Computed values

MoSi2(101)/monoclinic Ga2O3(100) stack / r2SCAN+rVV10 (remark: this method failed a lab check: work of separation) / work of interfacial separation 0.897 J m⁻²
NbIr3(100)/InN(10-10) stack / r2SCAN+rVV10 / minimum interfacial distance 1.98 Å / interface dipole potential step ΔV 0.549 eV
PtS2/WS2 van der Waals heterostructure / HSE06 with r2SCAN's spin-orbit shift / calculated energy gap of WS2 2.04 eV / calculated energy gap of PtS2 2.62 eV
RbI(100)/AgYTe2(001) stack / r2SCAN+rVV10 / work of interfacial separation 0.364 J m⁻² / minimum interfacial distance 3.22 Å / interface dipole potential step ΔV -0.841 eV
NaTa2Mo2C4F (space group P4/nmm) / r2SCAN / mass density 9.64 g cm⁻³ / energy relative to competing phases 205 meV atom⁻¹ / cohesive energy per atom 6.68 eV/atom / D(EF) 0.34 per eV per atom
P42/mnm SnO2(101) on P21/c ZrO2(110) / r2SCAN+rVV10 / work of interfacial separation 1.62 J m⁻² / minimum interfacial distance 2.01 Å / interface dipole potential step ΔV 1.67 eV
P-4m2 InGaAs2(001) [zincblende (100)] on Pnma LaAsTe(001) / r2SCAN+rVV10 with HSE06 band edges / valence band lineup (InGaAs2 measured from LaAsTe) 0.296 eV / conduction band lineup (InGaAs2 measured from LaAsTe) 0.400 eV
IrO2(100) contact to CaTiO3(001) / r2SCAN+rVV10 with HSE06 band edges (remark: this method failed a lab check: a barrier's change between two metals on one substrate) / electron barrier height 1.11 eV / hole barrier height 2.82 eV
KMgF3(100)/KN3(112) stack / r2SCAN+rVV10 / work of interfacial separation 0.568 J m⁻² / minimum interfacial distance 2.19 Å / interface dipole potential step ΔV 0.968 eV
VN on GaSb(001) / r2SCAN with HSE06 band edges (remark: this method failed a lab check: a barrier's change between two contacts on one III–V crystal; this method failed a lab check: a barrier's change between two nitrides or other such compounds on Si or Ge) / electron barrier height 0.422 eV / hole barrier height 0.115 eV
Pm-3m LaSn3(100) on Fm-3m CaO(100) / r2SCAN+rVV10 (remark: this method failed a lab check: work of separation) / work of interfacial separation 1.10 J m⁻²
Si1−xGex (x = 0.875)/Si1−xGex (x = 0.21875) interface, coherently strained to (001)-oriented Si0.5Ge0.5 / HSE06+SOC / conduction band lineup (Si0.78125Ge0.21875 measured from Si0.125Ge0.875) -0.462 eV / valence band lineup (Si0.125Ge0.875 measured from Si0.78125Ge0.21875) 0.556 eV / calculated energy gap of Si0.125Ge0.875 0.777 eV / calculated energy gap of Si0.78125Ge0.21875 0.870 eV